First-principles data

[DFT-PBEsol] zincblende CdS, +2% biaxial strain in the (111) plane, other dimensions held: average nearest-neighbor distance = 2.553 Å, minimum first-shell distance around Cd = 2.553 Å, longest Cd bond length in the first coordination shell = 2.563 Å